Simulation summary

Zn2Cr2MnO8 (space group P21/c)
functional: PBE+U
ΔHf: -1.8 eV per atom